Computed values

1. NiPtCo (P3m1), Cu substitutional on Pt (Cu_Pt), 1 in 9: SevenNet-0 (machine-learned potential) substitution energy -0.2 eV
2. L12 MnNi3 (Pm-3m), (111) surface, 4.1 Å film: PBE mean distance to the nearest neighbour 2.455 Å, distance between the film's outermost nuclei 2.268 Å, shortest distance between two atoms 2.431 Å
3. MgSiO3 (C2/m), (100) surface, 15.6 Å film: PBE electron affinity 3.4 eV
4. ordered NbSe0.75S1.25, nanosheet: PBE (remark: doubtful: it includes the strain energy of another functional's geometry) energy of mixing from NbS2 and NbSe2 as such sheets -4.624 meV/atom
5. 15R-ZnS (R3m), (11-20) surface, 3.8 Å film: PBE mean distance to the nearest neighbour 2.263 Å, distance between the film's outermost nuclei 2.235 Å, shortest distance between two atoms 2.263 Å
6. Nb2W2SSe7 (Pm): r2SCAN+D3(BJ) energy of formation -0.8 eV/atom
7. Cd3SeS2 (Imm2), (100) surface, 10.4 Å film: PBEsol surface energy 0.4 J/m2
8. diamond (C), substitutional N (N_C), 3.12% N: PBEsol lattice constant a 3.560 Å, mean distance from the doped site to its 4 nearest neighbours 1.588 Å, change in volume per atom 0.508 %